Simulation summary

compound & symmetry & system & method & remark & result & lab value \\
\hline
Y5Ni2Bi & No. 69 & Ni_Y[0] center (14-fold site), 32-atom supercell, referenced to the pure elements & PBEsol & - & ΔEf 0.18 eV & - \\
ZnSiO3 & Pnc2 & (010) surface, 3.6 Å film & PBEsol & - & valence band maximum below the vacuum level 6.22 eV & - \\
pyrite-type SiN2 (0 0 1) & - & 8.9 Å thin film & WC & - & valence band maximum below the vacuum level 5.86 eV & - \\
ordered W0.75Mo0.25S2 & No. 6 & isolated sheet, 1L & TM & - & electron affinity χ 4.01 eV & - \\
CoPt & R3m & - & r2SCAN+rVV10 & - & theoretical energy band gap 0.00 eV & CoPt (P4/mmm): band gap 0 eV (metallic, no gap) \\
MgVO3 & No. 63 & Cl_O center (2-fold site), 1-in-18 replacement & PBEsol & doubtful & theoretical maximum gap around the Fermi energy 2.248 eV & - \\
MgTaRuIr & No. 216 & - & HISS & - & theoretical energy band gap 0.83 eV & - \\
ordered Cd0.25Zn0.75S0.5Se0.5 & No. 8 & - & SOGGA & - & theoretical energy band gap 1.15 eV & - \\
V3Fe3Al2 & No. 160 & Vac_Fe[0] center (site 3 of 3), 32-atom supercell, referenced to the pure elements & PET-OMat-S (machine-learned potential) & - & ΔEf 2.57 eV & - \\
AgZnGaSe3 & P1 & - & PET-OMAD-S (machine-learned potential) & - & incompressibility 59 GPa & - \\
CaSc2Cu9 & C2/m & neutral Sc-on-Cu antisite (site 3 of 3), 36-atom cell, from the pure elements & LDA & doubtful: it includes the strain energy of another functional's geometry & ΔEf 0.03 eV & - \\
germanium(II) iodide & No. 164 & isolated sheet, 4 monolayers & rev-vdW-DF2 & - & mean nearest-neighbour distance 3.017 Å; height difference Δz between the highest and lowest atoms 24.32 Å; mean spacing of neighbouring layers 6.930 Å & - \\
AuSn5P4 (1 0 0) & No. 139 & 7.8 Å thin film & HSEsol & doubtful: it includes the strain energy of another functional's geometry & surface energy 0.58 J m-2 & - \\
Hf2TiSe6 & - & Hf_Ti[0] center in a sheet, 36 atoms per supercell & rMS-RPBEl & - & electron affinity χ 4.98 eV & - \\
ordered Si0.5Ge0.5 & No. 1 & V_Ge[0] center (site 2 of 7), germanium-rich, 28 atoms/cell & r2SCAN+rVV10 & doubtful: it includes the strain energy of another functional's geometry & ΔEf 3.38 eV & - \\
AuZnGe & F-43m & (110) surface, 6.4 Å film & SevenNet-l3i5 (machine-learned potential) & - & surface energy 0.54 J m-2 & - \\